Computed values

When Pm-3m MgAu(111) on I41/a SrWO4(001) is calculated with r²SCAN+rVV10 with HSE06 band edges (remark: this method failed a lab check: a barrier's change between two metals on one substrate), the electron barrier is 0.95 eV and the hole barrier is 5.00 eV.
When monoclinic MoO$_2$(10$\bar{1}$) deposited on hexagonal Si$_3$N$_4$(10$\bar{1}$0) is calculated with r²SCAN+rVV10 with HSE06 band edges (remark: this method failed a lab check: a barrier's change between two metals on one substrate), the electron barrier is 4.28 eV and the hole barrier is 1.51 eV.
We ran r²SCAN+rVV10 with HSE06 band edges on CsCl-type PrCd(100) deposited on tetragonal AgAlSe$_2$(101) (remark: this method failed a lab check: a barrier's change between two metals on one substrate; 4f levels left out) and found that its electron barrier is 0.34 eV and its hole barrier is 1.97 eV.
When the 6H-SiC(0001)/ZrGe$_2$ interface is calculated with r²SCAN with HSE06 band edges (remark: this method failed its lab check), the electron barrier is 1.11 eV and the hole barrier is 1.80 eV.
When Ag(111) on ZnWO4(010) (wolframite structure) is calculated with r²SCAN+rVV10 with HSE06 band edges, the electron barrier is 0.71 eV.
When the InGaAs$_2$(001)/YGa$_2$ interface is calculated with r²SCAN with HSE06 band edges (remark: this method failed its lab check), the electron barrier is -0.33 eV and the hole barrier is 0.85 eV.
We ran r²SCAN with HSE06 band edges on the β-Ga$_2$O$_3$(100)/Pd$_2$B interface (remark: this method failed its lab check) and found that its electron barrier is 0.78 eV and its hole barrier is 3.40 eV.
When Be4B on 3C-SiC(001) is calculated with r²SCAN with HSE06 band edges (remark: this method failed its lab check), the electron barrier is 0.21 eV and the hole barrier is 2.01 eV.